Gd5Ir2 intermetallic (C2/c), (110) surface plane, Gd termination above Ir / DFT (r2SCAN) / surface energy: 1.12 J/m2
2H-molybdenum disulfide, defect pair of nitrogen replacing sulfur and a molybdenum vacancy (N_{S}–V_{Mo}) / hybrid DFT (HSE06) (remark: N_S–v_Mo(-1) can rearrange into a lower defect; N_S–v_Mo can rearrange into a lower defect) / binding energy (positive if they attract) (N_S(0) + v_Mo(-1) → N_S–v_Mo(-1)): 0.53 eV